{"compound": "MgCN2", "space_group": "P63/mmc", "system": "(11-20) surface, 8.1 Å film", "method": "HSE06", "calculated smallest direct gap [eV]": 4.340}
{"compound": "NiNbO4", "space_group": "I4_1md", "system": "neutral O monovacancy (V(O)) (next to 1 Nb and 2 Ni), 36-atom cell", "method": "r2SCAN+rVV10", "calculated gap between filled and empty levels [eV]": 0.000}